{"formula": "Nb5C4H", "sg": "I4/m", "xc": "DFT-r2SCAN", "formation energy [eV per atom]": -0.64}
{"formula": "W4Mo4Re3Si22", "sg": "C2/m", "xc": "DFT-r2SCAN", "formation energy [eV per atom]": -0.35}
{"formula": "Ba2Sc12Pd10CuSb12S2", "sg": "Pmm2", "xc": "DFT-r2SCAN", "formation energy [eV per atom]": -1.18}
{"formula": "PaFeGe", "sg": "F-43m", "xc": "DFT-r2SCAN", "formation energy [eV per atom]": -0.23}
{"formula": "MoO3", "sg": "I-42d", "experimental value": "MoO3 (orthorhombic, Pnma): formation enthalpy -745.17 kJ/mol (298.15 K, combustion calorimetry)", "xc": "DFT-r2SCAN", "formation energy [eV per atom]": -2.04}
{"formula": "Mg4Zn3O7", "sg": "Cmmm", "xc": "DFT-r2SCAN", "formation energy [eV per atom]": -2.36}
{"formula": "Mg6Zn8Ti9O32", "sg": "R-3m", "xc": "r2SCANh", "formation energy [eV per atom]": -2.83}
{"formula": "CuTcO4", "sg": "R-3", "xc": "r2SCAN+U+rVV10", "formation energy [eV per atom]": -1.28}
{"formula": "Pr3Sm2Ge3", "sg": "P63/mcm", "xc": "DFT-r2SCAN", "formation energy [eV per atom]": -0.83}
{"formula": "Na3AsSe3", "sg": "P213", "xc": "r2SCAN+rVV10", "formation energy [eV per atom]": -0.95}
{"formula": "CaYZn4", "sg": "Imm2", "xc": "DFT-r2SCAN", "formation energy [eV per atom]": -0.38}
{"formula": "KSrB3O6", "sg": "C2221", "xc": "DFT-r2SCAN", "formation energy [eV per atom]": -2.67}
{"formula": "Na2FeAlO4", "sg": "I-4", "xc": "r2SCAN+U", "formation energy [eV per atom]": -2.30}
{"formula": "GaSi3C3N", "sg": "Pmm2", "xc": "DFT-r2SCAN", "formation energy [eV per atom]": -0.38}
{"formula": "Co4SnS8", "sg": "F-43m", "xc": "DFT-r2SCAN", "formation energy [eV per atom]": -0.46}
{"formula": "Nd2SeS2", "sg": "Pnma", "xc": "r2SCAN+rVV10", "formation energy [eV per atom]": -2.37}
{"formula": "NaCa2NiCl3", "sg": "P4/mmm", "xc": "r2SCANh", "formation energy [eV per atom]": -1.50}
{"formula": "Ba2Sr3CaSi2O10", "sg": "Cmmm", "xc": "DFT-HSE06", "formation energy [eV per atom]": -3.03}
{"formula": "GaTaO3", "sg": "R3m", "xc": "DFT-HSE06", "formation energy [eV per atom]": -2.16}
{"formula": "Ag4Ru4O13", "sg": "R-3m", "xc": "DFT-r2SCAN", "formation energy [eV per atom]": -0.72}
{"formula": "Pb8RhTi15O39F", "sg": "Cm", "xc": "r2SCANh", "formation energy [eV per atom]": -2.73}
{"formula": "CaCd2P2", "sg": "P-3m1", "xc": "r2SCAN+rVV10", "formation energy [eV per atom]": -0.72}
{"formula": "Mg5O4Te", "sg": "P-421m", "xc": "DFT-r2SCAN", "formation energy [eV per atom]": -2.35}
{"formula": "Zr2Ni5Rh", "sg": "Amm2", "xc": "DFT-r2SCAN", "formation energy [eV per atom]": -0.48}
{"formula": "Ni16GaSi31", "sg": "I-43m", "xc": "DFT-r2SCAN", "formation energy [eV per atom]": -0.36}
{"formula": "CuMnCrO4", "sg": "Imma", "xc": "r2SCAN+U", "formation energy [eV per atom]": -1.81}
{"formula": "Ba5Zn2(BO3)4F2", "sg": "C2/c", "xc": "DFT-r2SCAN", "formation energy [eV per atom]": -2.92}
{"formula": "Al4SbAs3", "sg": "I-42m", "xc": "r2SCAN+rVV10", "formation energy [eV per atom]": -0.49}
{"formula": "MoCoB", "sg": "Pnma", "xc": "DFT-r2SCAN", "formation energy [eV per atom]": -0.38}
{"formula": "Nb3Cr3N", "sg": "Fd-3m", "xc": "DFT-r2SCAN", "formation energy [eV per atom]": -0.34}
{"formula": "NaPtGa2", "sg": "R-3m", "xc": "r2SCAN+rVV10", "formation energy [eV per atom]": -0.48}
{"formula": "NaNi17CuIn36Sn5", "sg": "P1", "xc": "DFT-r2SCAN", "formation energy [eV per atom]": -0.16}